Computed values

Q: What does PBEsol give for BaVO2S (Pmm2)?
A: The density of states N(E) averaged over approximately EF ± 0.2 eV is 0.409 states/eV per atom, the spin polarization ratio near the Fermi energy is 74.94 % and the largest local magnetic moment (spin contribution) is 0.715 μB.

Task: estimate the PBE result for Ni12P7Zr2 (P-6).
Answer: net magnetic moment μ 0.00 Bohr magnetons per atom